Computed values

With r2SCAN+rVV10, we obtain for AtCl<sub>2</sub>Cs<sub>3</sub> (space group P-3m1) a NN Cs–Cl separation of 3.49 angstrom and a NN Cs–At separation of 3.86 angstrom.